Calculated properties

free-standing (001) slab of polar orthorhombic (Pca21) HfO2 with 6 cation layers, polar axis c, 1×2 cell, with 2 × (OH⁻ added on the positive face and H⁺ added on the negative face), doped with 1 Al for Hf and 1 F for O per 52 Å² cell, dopants in the outermost cation layer at the polarization's positive face / PBEsol on r2SCAN+rVV10 geometries (remark: not checked against measurements) / solution energy (taking up corundum and HF and giving off monoclinic HfO2 and H2O) -1.147 eV per Al